Si segregated to the Σ11 (332)[1-10] symmetric tilt GB in face-centred cubic Cu, 0.83 solute atoms per nm² | DFT-r2SCAN (remark: this method missed its lab check) | solute segregation energy from its most stable site in bulk Cu to the most favourable segregation site (negative for exothermic segregation): -0.21 eV
BiSbTe3 [P2/m], Mg on the Sb site, an ordered alloy, with the pure elements as reservoirs | r²SCAN+rVV10 with HSE06 band edges (remark: an unsure finite-size correction; not checked against measurements) | E_form (EF at midgap): -1.66 eV | energetically most favorable charge state, Fermi level halfway between VBM and CBM: -1 e
(101) surface of α-cristobalite SiO2 with a single-silanol density of 4.9 nm⁻², P atom (in C4H12N2P; bonded to 2 N, and to O of the surface) of the adsorbed product of the step O-H* + P(NMe2)3 → O-P(NMe2)2* + HNMe2, coverage 0.61 per nm² | r²SCAN ΔSCF on r²SCAN+rVV10 geometries (remark: its lab check passed, but had no case like this; the product may have lower forms) | P 2p3/2 BE (vs. E_vac of the adsorbate-free surface, one-point calibration to experiment): 137.80 eV
TaN [P-6m2], brittle cleavage along a (10-10) sheet of Cu solutes occupying Ta lattice sites, WC-type structure, 2.95 Cu per nm² or 1 per 4 primitive cells of the plane, neutral cell, cut between atomic planes 1.70 Å apart, with N outermost on one side and Ta on the other | DFT-r2SCAN (remark: not checked against measurements; r2SCAN probably overstates the clean faces' magnetism) | W_sep(with Cu) − W_sep(pure) per Cu atom for rigid cleavage: -4.13 eV | maximum traction under rigid separation: 43.8 GPa | relative change in peak traction with respect to the pure crystal: -30.4 %
tetragonal GeO2, Ni on the Ge site, charge -2, spin 1, about D2h symmetry, nucleus: Ni with 6 O at 1.99 to 2.01 Å, part of the defect and with the most spin | PBEsol on HSE06 geometries (remark: transition-metal guests' couplings missed their lab check; the orbital term is left out, and may be large) | b(⁶¹Ni) (A∥ = a_iso + 2b): -3.34 MHz
HfO2, primary O recoil, monoclinic baddeleyite structure, axes a < b < c, β = 99°, bonded to 3 Hf, 192-atom cell at 0 K, kicked along [-0.48 0.21 1], 46° from pointing at a bonded neighbour, on a line that passes 1.1 Å from the O atom 2.5 Å ahead, one trajectory after a recoil of 88.7 eV | HSE06 on r²SCAN geometries (remark: not checked against measurements; the pseudopotentials are a few % off in the closest collision) | trajectory maximum of E_pot − E_pot(perfect crystal): 61.75 eV
rutile SnO2 [P42/mnm], Sc on the Sn site, net spin 2 μB at charge +1 and 1 μB at charge 0 | DFT-HSE06 (remark: the carrier changes its orbital on the way; from an extrapolated curve; such barriers missed their lab check, and real ones can be far lower) | electron capture barrier Eb (classical, CCD, initial charge state q = +1): 0.28 eV | electron capture barrier from Marcus theory (initial charge state +1): 0.38 eV | classical activation energy for hole capture at charge 0, from the CC diagram: 0.16 eV | ΔEb for h⁺ capture (Marcus), initial charge state 0: 0.16 eV
reaction of adsorbed WF6 with adsorbed AlH3 to form adsorbed WF5 and AlH3F on W(110) | harmonic transition-state theory on rev-vdW-DF2 (remark: this method missed its lab check on barriers; the path may rise further; only an estimate, as no saddle converged) | log10 of the reverse rate coefficient in s⁻¹ per surface site at 300 °C, for unit coverages of the reacting species: -14.2
amorphous InGaZnO4 of low density (5.53 g/cm³), O atom (neighbours Ga at 1.89 Å (which has 4 O), Ga at 1.92 Å (5 O), Ga at 2.05 Å (5 O), Ga at 2.07 Å (6 O)), defect-free, quenched sample 7, 1 eV broadening, energy scale calibrated to ZnO's measured peak | r²SCAN with a full core hole (remark: such values missed their lab check; a learned potential made the glass) | leading-edge position of the O K-edge XAS at σ_abs = 0.25 Mb: 533.45 eV | E_centroid (O K-edge XAS, 528–548 eV): 539.06 eV | O K-edge XAS peak position (1st of 2 peaks): 535.5 eV | O K-edge XAS peak position (peak 2 of 2): 538.6 eV
NiSi [Pnma], Sc migration by the vacancy mechanism, on Ni's site, paired with a vacancy of Ni, axes b < a < c, rich limits set by the pure elements or spontaneous vacancies, ignoring other compounds | PBEsol on r²SCAN geometries (remark: the same calculation in r2SCAN missed its lab check; an upper bound; diffusion in real samples may be far faster) | activation energy for diffusion including vacancy formation in the nickel-rich limit: 3.53 eV | activation energy for diffusion including vacancy formation in the silicon-rich limit: 2.35 eV
anatase-phase TiO2 with 1 B substituted for Ti and 1 H inserted interstitially in a cell of 16 formula units, lowest arrangement found, stress-free, space group P1, the ideal anatase cell's axes a ≤ b | PBEsol on r²SCAN+rVV10 geometries (remark: not checked against measurements) | average titanium Born charge along a: 6.47 e | bb component of the Born effective charge tensor averaged over Ti sites: 6.28 e | avg. Ti Born effective charge (BEC, cc component): 5.55 e | average boron Born charge along a: 2.27 e | bb component of the Born effective charge tensor averaged over B sites: 2.99 e | avg. B Born effective charge (BEC, cc component): 2.83 e
a-InGaZnO (In:Ga:Zn = 1:3:2), O atom (of a hydroxyl; neighbours Ga at 1.83 Å (which has 4 O), Zn at 1.92 Å (4 O); H at 0.981 Å; 0.98 Å from the defect) at interstitial H (charge +1; as a hydroxyl; nearest metals Ga at 2.4 Å, Zn at 2.6 Å, Ga at 2.7 Å, Ga at 2.9 Å and Zn at 3.0 Å) | LAK ΔSCF on r²SCAN geometries (remark: a learned potential made the glass; without the cell's charged background, about 0.2 eV higher per unit of positive charge) | O 1s BE shift vs. mean O BE of the defect-free film: 1.85 eV
amorphous In-Ga-Zn oxide (In:Ga:Zn = 5:1:3), O atom (bonded to 4 In and 1 Zn at 2.03 to 2.49 Å), defect-free, quenched sample 6 | r²SCAN with semicore states (remark: such values missed their lab check; a learned potential made the glass) | NQCC C_Q for ¹⁷O: -2.13 MHz
Cu substituting for Al at the coincidence interface of Al3Sc(111) with N-terminated WC-type TaN(0001), one solute atom per 0.87 nm², matched at 1:4 surface cells, rotated by 0°, TaN strained by -1.6% and -1.6% | RPBE (remark: not checked against measurements; an idealized interface, with no sites tried inside the TaN) | E_seg,min (from a substitutional site in bulk Al3Sc, negative if bound): 0.10 eV
Ga+La co-substituted AlN in the zinc blende structure (cation site fractions: Ga 4.17%, La 4.17%), stress-free, one quasi-random Al44Ga2La2N48 cell | r²SCAN+rVV10 | average effective coordination number of N: 3.9 | mean bond distance of N to its bonded neighbours: 1.901 Å
amorphous gallium zinc oxide with an atomic Ga:Zn ratio of 2:1, Ga atom (bonded to 4 O; 3.19 Å from the defect) at an O vacancy holding one H (charge +1; as H on metal; the missing O was bonded to 2 Ga and 1 Zn; nearest metals Ga at 1.9 Å, Zn at 2.0 Å, Ga at 2.5 Å, Ga at 2.5 Å and Zn at 3.5 Å) | LAK on r²SCAN geometries (remark: such values missed their lab check; a learned potential made the glass; includes a lasting rearrangement of the glass) | ⁷¹Ga C_Q: 18.3 MHz
aqueous reaction of water with the SiO2 model cluster SiF3-OSi(OH)3 that breaks the Si–O bond, 4 further explicit waters, in pure water, associative path | ωB97M-V/SMD//B3LYP-D4 (remark: this method missed its lab check) | gas-phase electronic energy term in the Gibbs free energy barrier ΔG‡ at 25 °C: -6.3 kJ mol⁻¹ | implicit-solvent correction to the activation free energy at 25 °C: -22.1 kJ mol⁻¹ | zero-point energy contribution to the Gibbs free energy of activation at 25 °C: 8.9 kJ mol⁻¹ | ΔH_therm contribution to ΔG‡(25 °C): -2.5 kJ mol⁻¹ | entropic contribution (−TΔS‡) to the Gibbs free energy of activation at 25 °C: 57.1 kJ mol⁻¹
otherwise clean (110)-oriented InP surface, reaction AsH2C(CH3)3(g) + CH3* → AsHC(CH3)3* + CH4(g) (exchange with a surface group; the molecule's H atom bonds to the surface group's C atom, and the rest of the molecule stays on the surface) at a surface In atom, a neighbouring P bears H, 1.47 nm² cell | ωB97M-V//r²SCAN+rVV10 (remark: not checked against measurements) | reactant adsorption energy (negative if bound): -1.15 eV | energy of the separated products relative to the separated reactants: -1.12 eV | energy change from separated reactants to products still adsorbed on the surface: -1.41 eV | desorption energy of the volatile product: 0.29 eV
4H-SiC, Tc on the Si site, 4H polytype, charge 0, spin 1/2, on the quasi-cubic site of Si, about C1 symmetry, nucleus: Si with 4 C at 1.87 to 1.89 Å, 3.12 Å from the atom with the most spin | DFT-HSE06 (remark: the isotropic part lacks core polarization) | eigenvalue of A(²⁹Si) closest to zero: -33.0 MHz | ²⁹Si principal hyperfine coupling constant (intermediate in magnitude): -33.2 MHz | ²⁹Si HF tensor principal value Aii (largest in magnitude): -42.3 MHz
LiF (100) surface, ligand transfer F* + Htfac → tfac* + HF (tfac = trifluoroacetylacetonate), which hands tfac to a top Li atom (originally bonded to 5 F), 1.18 nm² cell | RPBE//r²SCAN+rVV10 (remark: not checked against measurements; the ligand ends on another atom) | ΔE (separated reactants → separated products): 1.26 eV
Rh [Fm-3m], solute element Mo at the (111)-oriented free surface, unreconstructed, with the B step (close-packed, with a triangular microfacet), on the vicinal (332) surface with terraces 12.3 Å wide, one Mo per 8.0 Å of step, with Mo in place of a top-layer Rh atom in the terrace's middle | LDA on rescaled PBEsol geometries | Mo site moment, m(Mo): 0.0 μ_B
zircon-type HfSiO4, F on the O site adjacent to N on the O site, charge +1, spin 1/2, about Cs symmetry, nucleus: Si with 3 O at 1.62 to 1.63 Å and 1 N at 1.74 Å, 1.74 Å from the atom with the most spin | DD-PBE0 on HSE06 geometries (remark: the isotropic part lacks core polarization) | A_iso(²⁹Si): 34.2 MHz | ²⁹Si anisotropic hyperfine parameter b (with A∥ = a + 2b): 1.02 MHz
the reaction Al(CH3O)(CH3)* → Al(CH3O)* + CH3* on Al-terminated D023-ZrAl3(110) | RPBE//rev-vdW-DF2 | activation barrier relative to the adsorbed reactant: 0.84 eV
Ge(110) with H termination away from the reaction site, reaction AsH2* + H* → AsH* + H2(g) (elimination from an adsorbed fragment; the group's H leaves with the other site's H) at two bonded surface atoms (Ge-AsH2 and Ge-H), 1.36 nm² cell | rev-vdW-DF2//r²SCAN+rVV10 (remark: not checked against measurements; the path's product lies well above the lowest) | reaction energy ΔEr to the isolated products: 1.55 eV | ΔE_rxn (adsorbed products, before desorption): 1.49 eV | desorption energy of the volatile product: 0.05 eV
C [Fd-3m], Au at a substitutional site, charge -2, spin 1/2, about Cs symmetry, nucleus: C with 4 C at 1.52 to 1.55 Å, 2.32 Å from the atom with the most spin | PBEsol on HSE06 geometries | ¹³C isotropic hyperfine parameter a_iso: 26.0 MHz | dipolar ¹³C hyperfine coupling constant T (A∥ = a_iso + 2T): 2.45 MHz | ∫(ρ↑ − ρ↓) dV over the atom's Voronoi cell: 0.022 electrons
amorphous gallium zinc oxide with an atomic Ga:Zn ratio of 1:2, O atom (bonded to 4 Zn; 3.14 Å from the defect) at interstitial H (charge -1; as H on metal; nearest metals Zn at 1.6 Å, Ga at 2.9 Å, Zn at 3.0 Å, Zn at 3.2 Å and Ga at 3.4 Å) | DFT-r2SCAN (remark: such values missed their lab check; a learned potential made the glass; usually not the lowest form at this charge) | NQCC C_Q for ¹⁷O: -1.06 MHz | asymmetry parameter η of the electric field gradient tensor: 0.64
aqueous etching reaction in which HF acts with HCl to split the Si–N bond of Si(NH2)(OH)2-NH2 (a model cluster for Si3N4), 3 further explicit waters, etchant at 1 mol/L, its parts already together, associative path | r²SCAN-D4/SMD//B3LYP-D4 (remark: this method missed its lab check) | free energy of the pre-reaction complex with respect to the isolated reactants at 25 °C: -39.7 kJ mol⁻¹ | Gibbs free energy of the first transition state (Si-F bond formation and H transfer) relative to the separated reactants at 25 °C: -19.0 kJ mol⁻¹ | free energy of intermediate 1 (adduct) at 25 °C with respect to the separated reactants: -65.4 kJ mol⁻¹ | G_rel of the 2nd TS (2 H transfers, T = 25 °C, zero at isolated reactants): -56.8 kJ mol⁻¹ | Gibbs energy ΔG of the 2nd intermediate (addition complex) relative to the infinitely separated reactants at 25 °C: -56.6 kJ mol⁻¹ | Gibbs free energy of TS3 (3 H transfers) relative to the separated reactants at 25 °C: -54.0 kJ mol⁻¹
Ge4Se3S [P-1], Pb on the Ge site, an ordered alloy, on the 2i site with 1 S + 2 Se neighbours at a mean 2.53 Å | r²SCAN+rVV10 | lead Bader net charge at a total defect charge of 0: 0.94 e
CH3CH on η2-CuAl(001), Al/Cu termination, axes chosen so that b < c < a | optB88-vdW//rev-vdW-DF2 (remark: the same calculation in rev-vdW-DF2 missed its lab check) | ΔE_form (ref. CH4(g) and H2(g)): 1.24 eV
amorphous-phase ZrSiO4, one H2O molecule, at one cell's bottleneck, in a ring of 4 Zr, 2 Si and 6 O atoms, centred 2.03 Å from the nearest atom of the undisturbed glass, closest contact H to O 1.63 Å | transition-state theory on r²SCAN+rVV10 (remark: not checked against measurements; a learned potential made the glass; may hold only below about 10^-7 Pa; for the intact gas, which may also react with the glass; a lower path may be missing; uncertain by an order of magnitude or more; a real film may be far more permeable) | log10 of that cell's dilute-gas permeability in mol/(m s Pa) at 25 °C: -31.5
a free-standing (-111) film of 6 cation layers cut from monoclinic (P21/c) HfO2, bare, doped with 1 Be for Hf and 1 O vacancy per 44 Å² cell, dopants in the second cation layer | PBEsol on r²SCAN+rVV10 geometries (remark: the same calculation in r2SCAN+rVV10 missed its lab check; includes a move of the O vacancy to the surface) | segregation energy per Be atom from the film center, negative if favored: -0.534 eV per Be
amorphous indium gallium oxide with an atomic In:Ga ratio of 1:1, In atom (bonded to 5 O and 1 H; to 6 O without the defect; 2.06 Å from the defect) at an O vacancy holding two H (charge 0; as two H on metals; the missing O was bonded to 2 In and 1 Ga; nearest metals Ga at 1.7 Å, In at 2.2 Å, In at 2.2 Å, In at 3.6 Å and Ga at 3.7 Å) | HSE06 on r²SCAN geometries (remark: such values missed their lab check, which had only other elements; a learned potential made the glass; the sign means little, as η is near 1) | ¹¹⁵In NMR quadrupolar coupling parameter C_Q: -311 MHz